Computed values

At the LDA level, a neutral In vacancy (site 4 of 5) in In5Al3Sb8 (Pm) (32-atom cell, from the pure elements) (remark: doubtful: it includes the strain energy of another functional's geometry) shows a formation energy of 2.60 eV.
According to SevenNet-0+D3(BJ) (machine-learned potential), a neutral N vacancy (site 1 of 6) in Sc3In2GaN6 (Amm2) (24-atom cell, from the pure elements) has a formation energy of 2.86 eV.
At the SevenNet-l3i5 (machine-learned potential) level, a neutral Cd-site vacancy (site 2 of 2) in ordered Mg0.4Cd0.4Zn0.2Te (Cm, #8) (40-atom supercell, elemental reference states) shows a formation energy of 1.36 eV.
At the SevenNet-0 (machine-learned potential) level, a neutral Hf-site vacancy (site 2 of 2) in In5Hf4Mg (P4/mmm, #123) (40-atom supercell, elemental reference states) shows a formation energy of 1.16 eV.